Calculated properties

Q: What does GGA-PBEsol give for Ca-Zr co-doped wurtzite GaN with 8.33% Ca and 8.33% Zr on the cation sites ((0001) film at 0% biaxial strain, one quasi-random Ga40Ca4Zr4N48 cell, uniform polarization reversal through the layered hexagonal structure) (remark: not checked against measurements)?
A: The transition-state energy for polarization switching, relative to the initial polar state is 409.8 meV per formula unit, the relative energy of the reversed state (initial state = 0, dopants not redistributed) is 12.5 meV per formula unit and the ferroelectric polarization Ps along c, half of the total reversal 2P_s is 123.0 μC cm⁻².

Task: estimate the rev-vdW-DF2 result for the reaction H2* + Cl* → HCl* + H* on Al/Cu-terminated θ-CuAl2(101).
Answer: dTS(H–H) of the breaking bond 1.15 Å, length of the forming H-Cl bond in the transition state 1.49 Å, rigid-slab imaginary frequency at the first-order saddle point, given as a positive number 570 cm^-1, transition-state net Bader charge of the adsorbate -0.76 e and ZPE correction to Ea,fwd -0.04 eV

Q: What does HSE06-D3(BJ) on r2SCAN+rVV10 geometries give for single Se atom on free-standing 1H-MoS₂ (monolayer), two S vacancies, one per face, at the shortest possible distance (remark: r2SCAN+rVV10 missed the one such barrier measured; bonds of the sheet break open; only between two bound sites, not for getting free; assumes that the spin changes freely; partly strain, at r2SCAN+rVV10's lattice constant)?
A: The energy barrier for passing through the sheet from the landing site is 3.27 eV.

Q: What does optB86b-vdW on r2SCAN geometries give for the Mn_Si defect in Ni₃Si [Pm3̄m] (remark: not checked against measurements)?
A: The solution energy of Mn relative to bulk Mn and bulk Si is 1.83 eV.

Task: estimate the r2SCAN+rVV10 result for P on Te's site in Mg3CdTe4 [P-43m] (an ordered alloy).
Answer: shortest P–Mg bond length, q = +1 2.49 Å, off-center displacement of P (charge state +1) 1.00 Å, shortest P–Cd bond length, q = 0 2.54 Å and off-center displacement of P (charge state 0) 0.12 Å

Task: estimate the LAK on r2SCAN geometries result for a Ga atom (bonded to 4 O; 3.88 Å from the defect) at an O vacancy holding one H (charge +1; as H on metal; the missing O was bonded to 2 In and 2 Ga; nearest metals Ga at 1.9 Å, Ga at 2.2 Å, In at 2.4 Å, In at 2.4 Å and Zn at 3.5 Å) in amorphous indium gallium zinc oxide with an atomic ratio of In:Ga:Zn = 2:3:1 (remark: such values missed their lab check; a learned potential made the glass).
Answer: ⁷¹Ga QCC (C_Q) 15.0 MHz

Task: estimate the HSE06 result for the Mn_Ga–P_N pair in wurtzite GaN (charge +2, spin 1, about C3v symmetry, nucleus: Ga with 4 N at 1.93 to 1.95 Å, 5.77 Å from the atom with the most spin, mean of 6 alike).
Answer: ⁶⁹Ga quadrupolar coupling constant CQ -5.99 MHz, electric field gradient asymmetry parameter 0.33 and site spin magnetisation (Voronoi-cell integration) 0.001 electrons

Q: What does DD-r2SCAN give for Si on B's site in h-BN [P63/mmc] (net spin 0 μB at charge +1 and 1 μB at charge 0) (remark: one vibration describes it poorly; such values missed their lab check)?
A: The Huang–Rhys factor on the q = +1 potential energy surface, starting from the q = 0 structure is 43, the effective vibrational energy ħΩ of the charge +1 state along the +1/0 configuration coordinate is 43 meV, the effective vibrational energy ħΩ of the charge 0 state along the +1/0 configuration coordinate is 26 meV and the emission FWHM at 0 K for hole capture in charge state 0 is 0.45 eV.

Task: estimate the r2SCAN with HSE06 band edges result for the Cᵢ defect in PbZrO₃ [Pbam] (remark: a lower state may be missing; such peaks were too low in GaN).
Answer: PL band maximum ħω_max for radiative capture of a VBM hole in charge state -2 1.72 eV

Q: What does LAK on r2SCAN geometries give for heavily tellurium-doped AlAs (F-43m, 1.4×10²¹ dopant atoms/cm³ on 6.25% of the arsenic sites) (periodic array of neutral dopants, at the undoped r2SCAN lattice, no spin-orbit coupling) (remark: not checked against measurements)?
A: The VBM energy of the doped crystal relative to the pristine VBM, after alignment at the host cores is -0.092 eV, the band-unfolding weight of the VBM state is 100 %, the Te character at the top of the valence band is 5.9 %, the EC(doped) − EC(undoped) with the host cores aligned is -0.086 eV, the remaining spectral weight at the bottom of the conduction band is 99 % and the percentage contribution of tellurium to the conduction band minimum (CBM) is 4.6 %.

Task: estimate the r²SCAN result for the Ga_Si–In_Si pair in diamond cubic Si (net spin 1 μB at charge -1 and 0 μB at charge -2) (remark: the pair isn't bound at some charges; one charge would lose its carrier to a band; such energies were too low in their lab check).
Answer: vertical photoluminescence energy for hole capture at charge -2 0.73 eV

Task: estimate the optB88-vdW//rev-vdW-DF2 result for the reaction SiCH3* → CH3* + Si* on Mo/Si-terminated tetragonal MoSi2(110) (remark: not checked against measurements).
Answer: reaction energy for separately adsorbed reactants and products 0.42 eV

Q: What does collision-limit rate theory on r2SCAN-D4//ωB97X-D3(BJ) give for the gas-phase ligand exchange TaH3(CH3O)2 + BH3 → TaH4(CH3O) + BH2OCH3 (remark: not checked against measurements; no saddle was found, and the real rate may be far lower; the pair may be trapped as a complex)?
A: The log10 of an upper limit on the rate constant (cm³ molecule⁻¹ s⁻¹) at 100 °C in the high-pressure limit is -16.0, the log10 of an upper limit on the rate constant (cm³ molecule⁻¹ s⁻¹) at 200 °C in the high-pressure limit is -14.3, the log10 of an upper limit on the rate constant (cm³ molecule⁻¹ s⁻¹) at 300 °C in the high-pressure limit is -13.1 and the log10 of an upper limit on the rate constant (cm³ molecule⁻¹ s⁻¹) at 400 °C in the high-pressure limit is -12.3.

Task: estimate the HSE06 on r2SCAN geometries result for an O atom (bonded to 2 In and 1 Zn at 1.93 to 2.22 Å) in amorphous indium zinc oxide with an atomic In:Zn ratio of 1:2 (defect-free, quenched sample 5) (remark: such values missed their lab check; a learned potential made the glass).
Answer: ¹⁷O C_Q 5.81 MHz

Task: estimate the HSE06 ΔSCF on r2SCAN+rVV10 geometries result for a C atom (in C5H16NSi, which has no bond to the surface; bonded to 3 H and Si; C-Si 1.85 Å; one of 2 alike) of reacted SiMe3(NMe2) (turned into C5H16NSi (with H from the slab, with no bond to the surface)) on α-quartz-type SiO₂(101̄0) with a vicinal silanol density of 7.6 per nm² (coverage 0.76 per nm²) (remark: its lab check passed, but had no case like this; other products may be lower).
Answer: C 1s binding energy (referenced to the vacuum level of the adsorbate-free surface, calibrated to one measured line) 290.47 eV

Q: What does rev-vdW-DF2 give for SiH₂I₂* dissociation into SiHI₂* and H* on Si-terminated CoSi₂(111) with 5.4 preadsorbed Co atoms per nm² (1.12 nm² cell) (remark: this method missed its lab check on clean surfaces' barriers; no saddle was found on the path)?
A: The energy of the highest point on the proposed reaction path with respect to the isolated adsorbed products is 0.69 eV and the E_max of the proposed path vs. gas-phase reactant is -2.83 eV.